Task: estimate the revPBE result for ordered Al0.5In1.5S3 (R3, No. 146) (remark: doubtful: it includes the strain energy of another functional's geometry).
Answer: energy of mixing from Al2S3 and In2S3 in the R-3c structure 15.95 meV/atom